| crystal | symmetry | system | theory | result |
|---|---|---|---|---|
| Sr₃Ga₃Ge₂TaO₁₄ | P321 | - | DFT (r2SCAN) | E_b (hydrogenic donor) 56.7 meV; effective donor Bohr radius a_D 9.9 Å; effective static dielectric constant seen by a point charge 13.2 |
| NaSbO2 | C2/c | (010) surface | DFT (r2SCAN) | specific surface energy 0.1 J/m^2 |
| Al₉Rh₂Cs | P6/mmm | - | DFT (r2SCAN) | shear modulus μ 47 GPa; E-modulus 117 GPa |
| Ag8CuMg15Ga7TiS32 | P1 | - | r2SCANh | calculated band gap 1.5 eV |
| Au₂PdCs₂ | Cmce | (001)-oriented surface | r2SCAN+rVV10 | work function Φ 2.6 eV |
| Th₈GdPb₆NaCl₄₈ | P3̄ | - | hybrid DFT (HSE06) | calculated band gap 4.9 eV |
| Al₂BeSiN₄ | Pc | - | hybrid DFT (HSE06) | net magnetization 0.0 μ_B/atom |
| TlAsF₆ (thallium hexafluoroarsenate) | R3̄m | - | DFT (r2SCAN) | weighted surface energy γ̄ (Wulff shape) 0.12 J/m^2; flatness of the Wulff construction 1; elongation ratio of the Wulff shape 1.41; formation energy of a 5 nm nanoparticle -2.318 eV/atom |